LaMo2Si2C (#123) was studied in r2SCAN, where its line resistivity at 8 nm linewidth and 300 K (square cross-section, r2SCAN) equals 64.3 μΩ cm.